Compound, Symmetry, System, Theory, Distance between Co and its nearest neighbor N in the -1 charge state [angstrom], "Co displacement from the ideal lattice site, charge state -1 [angstrom]", Distance between Co and its nearest neighbor N in the -2 charge state [angstrom], "Co displacement from the ideal lattice site, charge state -2 [angstrom]"
Al7BN8, Cm, "Co on B's site, an ordered alloy", DD-RSH-CAM, 2.06, 0.08, 2.06, 0.08